With r2SCAN+rVV10, we obtain for the band of the symmetric stretch of H bonded to Ge and Si (one mode per cell) at the reacting site after the step Ge2H6(g) → Ge2H5* + H* (at neighbouring atoms of two dimers in one row (bare Si and bare Ge)) on bare silicon (001) surface with a 2×1 reconstruction (A_cell = 2.4 nm²) (remark: not checked against measurements; the product may have lower forms) an IR intensity per cell from the dynamic dipole normal to the surface of 0.1 km/mol.
Calculations on the band of the umbrella of CH3 bonded to C (4 modes per cell) at the reacting site after the step SiH3(NiPr2) → SiH3* + NiPr2* on Ru(0001) (clean) (A_cell = 1.0 nm²) with r2SCAN+rVV10 (remark: not checked against measurements; the product may have lower forms) yield an IR intensity per cell from the dynamic dipole normal to the surface of 7.0 km/mol.